At the DFT-PBEsol level, BaZrPd2Sb2 [P-3m1, #164] ((0001) biaxial strain, ε∥ = +3%, ε⊥ = 0) shows a theoretical band gap of 0.00 eV.
At the DFT (r2SCAN) level, Zn2GaAl [C2/m, #12] (under biaxial strain of +2.4% in the (001) plane) shows a theoretical band gap of 0.00 eV.
According to optB88-vdW, HfTiAsSb [P3m1] (P3m1 order with 38% unlike pairs) has a theoretical band gap of 0.00 eV.
At the r²SCAN+D4 level, C3H3IN2O3 [P21/m] shows a theoretical band gap of 3.01 eV.
Experimentally, unstrained Ag2GeTe3 (phase not stated) has a band gap of 0.25 eV (electrical). At the SCAN0 level, Ag2GeTe3 [Cmc21, #36] (under biaxial strain of -1.5% in the (100) plane) shows a theoretical band gap of 1.42 eV.
According to rSCAN, Cd3In [Pm-3m, #221] has a theoretical band gap of 0.00 eV.
According to hybrid DFT (HSE06), CuCPS [R3m, #160] (ordering with R3m symmetry, 40% of pairs unlike) has a theoretical band gap of 1.30 eV.
According to OFR2, Pd5Zn3 [Cmmm, #65] (under biaxial strain of +1.5% in the (010) plane) has a theoretical band gap of 0.00 eV.
According to DFT-PBEsol, Sc3InN4 [Pm-3m, #221] (under biaxial strain of +1% in the (001) plane) has a theoretical band gap of 0.36 eV.
According to hybrid DFT (HSE06), SnGeO3 [R-3, #148] (uniaxially strained by +1% along [11-20]) has a theoretical band gap of 2.77 eV.
At the hybrid DFT (HSE06) level, Ni8Sb2P [C2/m, #12] (cell parameters taken from Ni8As2P) shows a theoretical band gap of 0.00 eV.
According to DFT-PBEsol, NbPd6Cu [Amm2] (+2% biaxial strain in the (010) plane) has a theoretical band gap of 0.00 eV.
At the DFT (LDA) level, Au4AgAl [C2/m, #12] (cell parameters taken from Au4AgSn) shows a theoretical band gap of 0.00 eV.
According to hybrid DFT (HSE06), Hg5Sn2S7 [C2/m, #12] (at 2 gigapascals) has a theoretical band gap of 0.00 eV.
At the rSCAN level, PtNi3SiGe [P-6m2, #187] (cell parameters taken from CoNi3SiGe) shows a theoretical band gap of 0.00 eV.
According to HSE06+D3, La2SnI2 [R-3m, #166] has a theoretical band gap of 0.56 eV.